First-principles data

compound & space group & functional & result \\
\hline
CaAgZnIn & F-43m & r2SCAN & states at the Fermi level 0.29 per eV per atom \\
La2AgAu2 & P4/mbm & r2SCAN & absorption of a small sphere in water (400 to 700 nm) 30 μm²/μm³; absorption of a small sphere in water (700 to 1350 nm) 6.3 μm²/μm³ \\
La6Os2PtBr3 & C2/m & r²SCAN+rVV10 & states at the Fermi level 0.38 per eV per atom \\
Mg6GaGe2 & Immm & r2SCAN & elastic constant (C11) 99.7 GPa; elastic constant (C12) 29.0 GPa; elastic constant (C13) 26.0 GPa; elastic constant (C22) 103 GPa; elastic constant (C23) 24.9 GPa; elastic constant (C33) 105 GPa \\